Calculated properties

## ScNbRu2 (space group Fm-3m)
r2SCAN results
RMS Fermi velocity vF,rms: 6.35 10⁵ m/s
plasma frequency ωp along a: 2.82 eV
ωp,b: 2.82 eV
plasma frequency for light polarized along c: 2.82 eV